{"formula": "CoPt3Cu2", "sg": "Pmm2, orthorhombic", "xc": "DFT-PBEsol", "electronic density of states near the Fermi level (within about 0.4 eV) [states/eV per atom]": 1.030, "electron spin polarization in an energy window around EF [%]": -33.94, "maximum atom-resolved spin moment [μB]": 1.811}